DFT results

| compound | symmetry | case | lab value | functional | remark | result |
|---|---|---|---|---|---|---|
| cubic Co21Ge2B6 | No. 225 | - | - | r2SCAN | - | E_f -0.11 eV/atom |
| monoclinic TaSeCl | No. 12 | - | - | vdW-DF-cx | - | E_exf per unit area 18.8 meV/Å^2 |
| monoclinic B9C2N9 | No. 6 | - | - | r2SCAN+rVV10 | - | G 103 GPa; Young's modulus E 252 GPa |
| hexagonal Ni2TaSi | No. 194 | - | - | PBEsol | - | E_f -0.59 eV/atom |
| Er3Rh2Ge3 | Cmcm | - | - | r2SCAN | - | B0 116 GPa |
| tetragonal La2Ru2Al2B | No. 139 | (001) surface | - | PBEsol | - | work function φ 2.22 eV |
| triclinic CsSe4S5 | No. 2 | - | - | r2SCAN+rVV10 | - | magnetic moment per atom 0.00 Bohr magnetons per atom |
| tetragonal Mn2Ir3Pd2 | No. 139 | - | - | r2SCAN | - | E_f -0.29 eV/atom |
| c-boron phosphide | - | - | bulk modulus 172 GPa | r2SCAN+rVV10 | - | B0 171 GPa |
| trigonal bismuth monoselenide (BiSe) | No. 164 | - | - | r2SCAN+D4 | - | E_f -0.30 eV/atom |
| tetragonal Zn3BeTe4 | No. 121 | H_{i} | - | the study of a defect in HSE06 (with r2SCAN+rVV10's lattice and size correction) | - | donor level below the CBM (HSE06) 1.78 eV; EA − E_VBM of the defect (HSE06) 0.98 eV; distance of the deepest charge transition level from the closer band edge, calculated with HSE06 0.98 eV; HSE06 formation energy of H_i⁺ at the VBM (H2 gas reference) 1.29 eV |
| cubic RbCuSi2 | No. 227 | - | - | HSE06 | - | calculated bandgap energy 0.00 eV |
| RbSc2Hf5N8 | R-3m | - | - | LDA | - | crystal density 10.20 g cm⁻³; formation energy ΔEcp relative to the most competing phases 13 meV per atom; total density of states (TDOS) at EF 0.19 per eV per atom |
| monoclinic Bi3CuO6 | No. 10 | - | - | r2SCANh | - | E_f -1.03 eV/atom |
| triclinic W2Sb4O13 | No. 1 | - | - | r2SCAN+U | - | E_f -1.75 eV/atom |
| triclinic Y3Ta12NbO36 | No. 1 | - | - | r2SCANh | the magnetic order is undecided | largest local moment 1.05 μB; volume magnetization μ0M 0.04 T |
| rhombohedral Rb2Ca3Si4Te4O24 | No. 148 | - | - | HSE06 | - | calculated bandgap energy 5.36 eV |
| monoclinic Mo9O23F8 | No. 7 | - | - | r2SCAN+U+rVV10 | - | magnetic moment per atom 0.00 Bohr magnetons per atom |
| AgIn2AsSe2 | I-4m2 | - | - | r2SCAN+rVV10 | - | B0 55 GPa |
| MnP2O7 | P21 | - | - | r2SCAN+U | - | crystal density 3.19 g cm⁻³; formation energy ΔEcp relative to the most competing phases 10 meV per atom |
| trigonal Ti2Re | No. 164 | (10-10) surface | - | r2SCAN | - | work function φ 3.33 eV |
| orthorhombic LuBeAlO4 | No. 62 | - | - | r2SCAN | - | magnetic moment per atom 0.00 Bohr magnetons per atom |
| monoclinic Ag2CdSiTeS3 | No. 8 | - | - | r2SCAN | - | magnetic moment per atom 0.00 Bohr magnetons per atom |
| Nb2Co2Sn | P4/mbm | - | - | r2SCAN | - | B0 177 GPa |
| InAlO3 | R-3 | - | - | r2SCAN | - | crystal density 6.00 g cm⁻³; formation energy ΔEcp relative to the most competing phases 60 meV per atom; cohesive energy 5.42 eV/atom |
| orthorhombic ordered CoSe0.5S1.5 | No. 19 | - | - | r2SCAN | - | largest local moment 1.12 μB; energy by which FM order is favored over the best competing order 25.4 meV per magnetic atom |
| Cd3Ga2Ge3O12 garnet | - | - | - | r2SCAN | - | E_f -1.79 eV/atom |
| rhombohedral CuGeAsTe | No. 160 | - | - | r2SCAN+rVV10 | - | G 21 GPa; Young's modulus E 58 GPa |
| orthorhombic Cr4GaB4 | No. 59 | - | - | r2SCAN | - | G 178 GPa; Young's modulus E 425 GPa |
| orthorhombic YCoSi2 | No. 63 | (131) surface, no spin | - | r2SCAN | - | work function φ 4.04 eV |
| orthorhombic Sr10Ni5O19 | No. 71 | Va_{O}^0 | - | r2SCAN | - | ΔM_tot per vacancy -0.20 μB |
| orthorhombic LiZn2BS4 | No. 33 | - | - | a calculation of effective masses (r2SCAN on HSE06's structure, without spin-orbit coupling) | - | energy of the lowest opposite-spin conduction state above the conduction band minimum 0.00 eV; energy of the next band above the CBM at the same k-point, relative to the CBM 0.22 eV; closest approach in energy of the top valence band to the next lower band around the VBM 0.07 eV; lowest hole effective mass in any crystal direction 0.40 m_0; hole effective mass in the heaviest direction 1.94 m_0; depth of the highest opposite-spin valence state below the valence band maximum 0.00 eV |